DFT results

When the Sb_Si defect in Nb4SiC2 (Cmcm) (substitution level 1/6) is calculated with PBEsol+DMFT, the maximum dynamically screened moment of a d shell in the paramagnetic state is 0.086 Bohr magnetons and the largest equal-time local magnetic moment of any d shell is 1.693 Bohr magnetons.
We ran PBEsol+DMFT on Be3Mn4Si3O12S (P-43n) (remark: not the ground state) and found that its maximum dynamically screened moment of a d shell in the paramagnetic state is 4.859 Bohr magnetons and its largest equal-time local magnetic moment of any d shell is 4.873 Bohr magnetons.
We ran PBEsol+DMFT on F substituting for N in Ti4N (Pm-3m) (12.5% F) and found that its maximum dynamically screened moment of a d shell in the paramagnetic state is 0.326 Bohr magnetons and its largest equal-time local magnetic moment of any d shell is 1.711 Bohr magnetons.
We ran PBEsol+DMFT on the Bi_Cd defect in Cd2MnSbO6 (C2/m) (substitution level 1/8) (remark: not the ground state) and found that its maximum dynamically screened moment of a d shell in the paramagnetic state is 4.720 Bohr magnetons and its largest equal-time local magnetic moment of any d shell is 4.748 Bohr magnetons.
When the manganese titanium chromium telluride Mn2TiCrTe6 (R3) is calculated with PBEsol+DMFT, the maximum dynamically screened moment of a d shell in the paramagnetic state is 3.430 Bohr magnetons and the largest equal-time local magnetic moment of any d shell is 3.606 Bohr magnetons.
When the S_Cl defect (site 2 of 2) in nickel chloride (P6_3mc) (substitution level 1/16) is calculated with PBEsol+DMFT, the maximum dynamically screened moment of a d shell in the paramagnetic state is 1.869 Bohr magnetons and the largest equal-time local magnetic moment of any d shell is 1.906 Bohr magnetons.
We ran PBEsol+DMFT on a (0001) slab of chromium nitride Cr3N2 (t ≈ 7 Å, outermost N atoms replaced with O) and found that its maximum dynamically screened moment of a d shell in the paramagnetic state is 0.841 Bohr magnetons, its largest equal-time local magnetic moment of any d shell is 2.212 Bohr magnetons and its quasiparticle mass enhancement factor m*/m_b is 1.829.
When CsKNiCl5 (Imm2) is calculated with PBEsol+DMFT, the maximum dynamically screened moment of a d shell in the paramagnetic state is 1.032 Bohr magnetons and the largest equal-time local magnetic moment of any d shell is 1.386 Bohr magnetons.
When cupric oxide (I4/m) is calculated with PBEsol+DMFT, the maximum dynamically screened moment of a d shell in the paramagnetic state is 0.850 Bohr magnetons and the largest equal-time local magnetic moment of any d shell is 0.941 Bohr magnetons.
We ran PBEsol+DMFT on the neutral V_Pt defect in Fe-Pt-Pd-Ni compound Fe2PtPdNi4 (P4/mmm) (simulation box of 32 atoms) and found that its maximum dynamically screened moment of a d shell in the paramagnetic state is 2.756 Bohr magnetons and its largest equal-time local magnetic moment of any d shell is 2.916 Bohr magnetons.
When a (110) slab of Mn-Pt-Al compound MnPt2Al (t ≈ 12 Å, outermost Al atoms replaced with Ga) is calculated with PBEsol+DMFT, the maximum dynamically screened moment of a d shell in the paramagnetic state is 4.187 Bohr magnetons and the largest equal-time local magnetic moment of any d shell is 4.253 Bohr magnetons.
We ran PBEsol+DMFT on the Ni-Ag-Zn compound NiAgZn4 (C2/m) and found that its maximum dynamically screened moment of a d shell in the paramagnetic state is 0.049 Bohr magnetons, its largest equal-time local magnetic moment of any d shell is 0.862 Bohr magnetons and its quasiparticle mass enhancement factor m*/m_b is 1.106.